HSE06 predicts that tetragonal PbRbI2F [P4/mmm] has a calculated band gap of 2.12 eV.